Calculations on ScPd4ZnGa2 [Immm] with r²SCAN yield a volume of 15.1 Å³ per atom. Calculations on TiTaMn [I4mm] with PET-OMat-S (machine-learned potential) yield a volume of 15.0 Å³ per atom.